Calculated properties

cubic Li<sub>2</sub>CuSb in #216 by HSEsol → ΔE<sub>f</sub> -0.5 eV/atom
cubic Li<sub>3</sub>Pd<sub>4</sub>Be<sub>16</sub>Al in #215 by DFT (PBEsol) → phonon-limited resistivity along the most conductive direction at 300 K 13.61 μΩ·cm, resistivity anisotropy ρ<sub>max</sub>/ρ<sub>min</sub> 1.00, ρ<sub>ph</sub>(77 K) from Ziman's resistivity formula 0.71 μΩ·cm, temperature coefficient of the phonon-limited resistivity at 300 K 0.510 % per K, Drude relaxation time at 300 K 23.1 fs, DFT-PBEsol intraband plasma frequency 3.95 eV
tetragonal ErLuH<sub>2</sub>O<sub>2</sub> in #115, temperature: 300, grain: 20 by DFT (r2SCAN) → phonon thermal conductivity κ<sub>ph</sub> in the direction where it is highest, from the Boltzmann equation with r2SCAN at 300 K 31.05 W/mK, r2SCAN-BTE orientationally averaged lattice thermal conductivity at 300 K in the isotopically pure limit 30.91 W/mK, four-phonon contribution to the total scattering rate of heat-carrying phonons at 300 K (BTE, r2SCAN) 7.0 %, mean free path above which phonons carry half of the heat at 300 K (Boltzmann transport, r²SCAN) 87.6 nm, r2SCAN-BTE κ<sub>l</sub> ∥ a at 300 K 31.05 W/mK, lattice thermal conductivity along the b axis at 300 K (BTE, r2SCAN) 31.05 W/mK
rhombohedral Cu<sub>3</sub>Zn<sub>5</sub>Al<sub>3</sub> in #160 by DFT (r2SCAN) → crystallographic density D<sub>x</sub> 6.61 g/cm^3, decomposition energy ΔE<sub>d</sub> (compound minus competing phases) 74 meV atom⁻¹, crystal binding energy relative to isolated atoms 2.78 eV/atom, total DOS at the Fermi energy 0.21 per eV per atom
tetragonal MgIn<sub>2</sub>SiP<sub>4</sub> in #121 by hybrid DFT (HSE06) → calculated band gap 2.4 eV
monoclinic LiAsP<sub>2</sub>O<sub>7</sub> in #5 by hybrid DFT (HSE06) → calculated minimum direct band gap 5.52 eV, calculated band gap with SOC 5.36 eV
NiCuBe2 in Fm-3m, (331) surface, no spin by DFT (r2SCAN) → surface energy σ 2.3 J/m²
tetragonal CaSn<sub>4</sub>Te<sub>5</sub> in #87, temperature: 300 by Boltzmann equation in PET-MAD, on a structure that the potential relaxed and DFT didn't → relative coherence contribution to the lattice thermal conductivity at 300 K (BTE, machine-learned potential) 27.80 %, proportion of heat-carrying phonon scattering due to 4-phonon interactions at 300 K (Peierls-Boltzmann equation, machine-learning force field) 32.1 %, phonon mean free path at 50% cumulative lattice thermal conductivity at 300 K (BTE, machine-learning potential) 3.8 nm, a-axis lattice thermal conductivity at 300 K (BTE, machine-learned potential) 1.24 W/mK, MLIP-based phonon thermal conductivity in the b direction at 300 K from Boltzmann transport theory 1.24 W/mK, c-axis lattice thermal conductivity at 300 K from the Boltzmann transport equation with a machine-learned potential 1.91 W/mK
NiPtRhIrO6 in R3 by r²SCAN+U (remark: the magnetic order is undecided) → magnetic moment 0.2 Bohr magnetons per atom
PdAsP in Cc, (111) surface by DFT (r2SCAN) (remark: may be polar) → surface energy σ 1.1 J/m²
tetragonal CuSi<sub>2</sub>BP<sub>4</sub> in #121 by HSE06+D3 → cell volume per atom 16 A^3/atom
tetragonal AuO(101) surface in #131 by DFT (r2SCAN) → surface energy σ 0.1 J/m²
TlCoAsO4 in P21 by r²SCAN+U → cell volume per atom 16 A^3/atom
cubic KTaO<sub>3</sub>, carriers: electrons by hybrid DFT (HSE06) → minimum vertical separation between the two lowest conduction bands near the CBM (HSE06, up to 5 eV) 0.00 eV
rhombohedral GaAl<sub>4</sub> in #166 by DFT (r2SCAN) → magnetic moment 0.0 Bohr magnetons per atom
CaMg(TeO3)2 in Pnma by DFT (r2SCAN) → magnetic moment 0.0 Bohr magnetons per atom
cubic CaSc<sub>2</sub>O<sub>4</sub> in #227, temperature: 300 by Boltzmann equation in r²SCAN → r²SCAN-calculated mean κ<sub>ph</sub> at 300 K 13.6 W/mK, lowest principal lattice thermal conductivity at 300 K from the phonon Boltzmann equation with r2SCAN force constants 13.59 W/mK, r2SCAN Boltzmann-transport lattice thermal conductivity anisotropy (highest/lowest direction) at 300 K 1.00, r2SCAN BTE mode-averaged phonon linewidth normalized by frequency at 300 K 1.71 %, relative coherence contribution to the lattice thermal conductivity at 300 K (BTE, r2SCAN) 5.65 %
Ag3Au2In in Pmmm by DFT (r2SCAN) → G-modulus 22 GPa, elastic modulus 61 GPa
cubic Mg<sub>4</sub>Pt<sub>3</sub>Cd in #229 by r²SCAN+rVV10 → ΔE<sub>f</sub> -0.6 eV/atom
YSb3S6 in Pmn21 by HSEsol → ΔE<sub>f</sub> -0.8 eV/atom
GeTeCl2 in P21/m by r²SCAN+rVV10 → reflectance contrast between polarisations at 555 nm 43 points
orthorhombic CuPd<sub>3</sub>O<sub>4</sub> in #58 by r²SCAN+U → crystallographic density D<sub>x</sub> 7.69 g/cm^3
rhombohedral PbPoO<sub>3</sub> in #161 by hybrid DFT (HSE06) → calculated band gap 3.7 eV
CoMn2N3 in P-3m1 by DFT (r2SCAN) → incompressibility 251 GPa